pristine W(110), reaction HfI4 → HfI3* + I* at a full inhibitor layer of butanethiol (bound by BuSH → C4H9S* + ½ H2; 6.1 per nm²), less one molecule per cell,, A = 1.48 nm² per cell
functional: rev-vdW-DF2//r²SCAN+rVV10
remark: not checked against measurements; the inhibitors move aside, over an unknown barrier; the reference layer relaxed to a lower form; the top may be a constrained point on the way into the layer
transition-state energy (relative to the separated reactants): 1.70 eV
shift of the transition-state energy by the inhibitor (inhibited less uninhibited surface, each at its best site): 6.40 eV

(101) surface of α-cristobalite SiO₂ with 4.9 Si–H bonds per nm², reaction Si-H* + Ru(PhEt)(Et-chd) → Si-Ru(PhEt)(Et-chd·H)* (Ru(PhEt)(Et-chd) = (1-ethyl-1,4-cyclohexadiene)(ethylbenzene)ruthenium), A = 1.63 nm² per cell
functional: optB88-vdW//r²SCAN+rVV10
remark: not checked against measurements
reaction energy (from the separated reactants to the adsorbed products, with the surface annealed): -0.63 eV

Ru(0001) at full monolayer H* coverage on fcc sites, reaction Hf(NMe2)4 → Hf(NMe2)3* + NMe2* (Hf(NMe2)4 = tetrakis(dimethylamido)hafnium), A = 1.01 nm² per cell
functional: optB88-vdW//r²SCAN+rVV10
remark: not checked against measurements
reaction energy (from the separated reactants to the adsorbed products): -0.67 eV

a-HfO₂ with an OH site density of 6.7 sites/nm², reaction O-H* + MoCp2H2 → O-MoH(C5H5)2* + H2 (MoCp2H2 = bis(cyclopentadienyl)dihydridomolybdenum), A = 1.19 nm² per cell
functional: optB88-vdW//r²SCAN+rVV10
remark: not checked against measurements; one patch of a glass that a learned potential made
reaction energy (from the separated reactants to the adsorbed products): -0.38 eV
reaction energy (from the separated reactants to the separated products): -0.31 eV
reaction energy (from the separated reactants to the separated products, with the surface annealed): -0.49 eV
desorption energy of the gaseous product: 0.07 eV

TiN(111), with a full layer of O in the places of the next N, and H on one O in three, reaction CoCp(CO)2 → Co(C5H5)(CO)* + CO (CoCp(CO)2 = dicarbonyl(cyclopentadienyl)cobalt), 0.93 nm² cell
functional: r²SCAN+rVV10
remark: this method missed its lab check on barriers; a lower path may exist; a structure isn't fully relaxed
activation barrier (from the adsorbed state): 2.00 eV
transition-state energy (relative to the separated reactants): 1.03 eV

hydroxylated (0001) surface of hexagonal La₂O₃ with 10.0 OH groups per nm², (cyclopentadienyl)tris(dimethylamido)hafnium adsorbed, 10 Pa gas pressure, 1.20 nm² cell
functional: transition-state theory on ωB97M-V//r²SCAN+rVV10
remark: not checked against measurements; includes a rearrangement of the surface; the slab has a lower form; the surface has many forms, and lower ones may exist
log10 of the equilibrium fractional coverage by the intact molecule, ignoring reactions (250 °C): -6.1

pristine Cu(111), reaction HfCp(NMe2)3 → Hf(C5H5)(NMe2)2* + NMe2* (HfCp(NMe2)3 = (cyclopentadienyl)tris(dimethylamido)hafnium) at a full inhibitor layer of butyltrihydroxysilane (bound by Si(nBu)(OH)3 → SiC4H11O3* + ½ H2; 5.4 per nm²), A = 1.48 nm² per cell
functional: rev-vdW-DF2//r²SCAN+rVV10
remark: not checked against measurements; a surface atom is drawn up, over an unknown barrier; from a constrained structure, not a true saddle; its electronic state is in doubt; the reference layer relaxed to a lower form
transition-state energy (relative to the separated reactants): 2.95 eV
activation barrier (from the adsorbed state): 3.43 eV
shift of the transition-state energy by the inhibitor (inhibited less uninhibited surface, each at its best site): 3.15 eV

β-Si3N4(0001) with 6.0 OH and 6.0 NH per nm², carrying the product of O-H* + RuCpEt(CO)2 → O-Ru(C5H5)(CO)2* + C2H6, H2 adsorbed, 1.50 nm² cell
functional: ωB97M-V//r²SCAN+rVV10
remark: not checked against measurements; the slab has a lower form
molecular adsorption energy (negative if bound): -0.10 eV

a-MoO₃ surface (4.1 OH nm⁻²) representing the native oxide of molybdenum, reaction O-H* + Ru(tmm)(CO)3 → O-Ru(CO)3(tmm·H)* (Ru(tmm)(CO)3 = tricarbonyl(trimethylenemethane)ruthenium) at a full inhibitor layer of ethanol (bound by EtOH + OH* → C2H5O* + H2O; 3.4 per nm²), less one molecule per cell,, A = 1.46 nm² per cell
functional: HSE06-D3(BJ)//r²SCAN+rVV10
remark: not checked against measurements; one patch of a glass that a learned potential made
reaction energy (from the separated reactants to the adsorbed products): -1.04 eV

amorphous Al2O3 with 7.2 F per nm², reaction HfCl4 → HfCl3* + Cl*, 1.11 nm² cell, gas at 10 Pa
functional: transition-state theory on ωB97M-V//r²SCAN+rVV10
remark: r2SCAN+rVV10 missed its lab check on sticking probabilities; an unconfirmed saddle; one patch of a glass that a learned potential made; the slab has a lower form; with estimated vibrations
log10 of the reverse rate constant in s⁻¹ (250 °C): 9.3

Cl/Si(100)-(2×1) at one Cl per dimer atom, methoxo(methyl)bis(methylcyclopentadienyl)hafnium adsorbed, 10 Pa gas pressure, 1.18 nm² cell
functional: transition-state theory on rev-vdW-DF2//r²SCAN+rVV10
remark: not checked against measurements
log10 of the equilibrium fractional coverage by the intact molecule, ignoring reactions (250 °C): -10.0

bare Mo(110), H2 adsorbed on a full inhibitor layer of pivalic acid (bound by tBuCOOH → C5H9O* + O* + ½ H2; 2.6 per nm²), 1.54 nm² cell
functional: RPBE//r²SCAN+rVV10
remark: r2SCAN+rVV10 missed its lab check on layers' densities and losses
molecular adsorption energy (negative if bound): 0.08 eV